Computed values

PbCdSnTe2Se in Cm, monoclinic / PET-OMat-S (machine-learned potential) / bulk modulus 24 GPa
MoWO6 (molybdenum tungsten oxide) in Amm2, orthorhombic / PBE+U / bulk modulus 119 GPa